Simulation summary

With r²SCAN, we obtain for a Zn atom (bonded to 4 O at 1.90 to 2.09 Å) in a-InGaZnO₄ at a low density of 5.53 g/cm³ (defect-free, quenched sample 8) (remark: such values missed their lab check; a learned potential made the glass) a nuclear quadrupole coupling constant C_Q of ⁶⁷Zn of 35.5 MHz and a quadrupolar asymmetry parameter ηQ of 0.15.